r2SCAN+DMFT at 600 K with a fixed double counting gives Mn3SbN in P-4m2 (double counting: fixed, bands: r2scan, kelvin: 600) a relative change in resistivity for a tenfold reduction in the assumed scattering rate of 2 %, a S²σ (paramagnetic, DMFT, T = 600 K) of 0.2 μW/(cm K²) and an electronic contribution to the thermal conductivity of the paramagnetic phase at 600 K (DMFT) of 7.3 W/m-K.

perturbation theory (r2SCAN) predicts that Se5S in P2/c, #13 (temperature: 600, bands: hse06, carriers: electrons, doping: 19) has an AMSET input high-frequency relative permittivity of 8.4.

Meep, on r2SCAN+U with the gap of HSE06 predicts that trirutile Ta2VO6 has an ER of the wire-grid polarizer (WGP) at 193 nm of 38.0 dB and a pass-axis transmittance of the wire grid at 193 nm of 25 %.

r2SCAN+rVV10 gives the (10-12) surface plane of TiMo2 in P-3m1, #164 an E_surf of 3.18 J/m^2.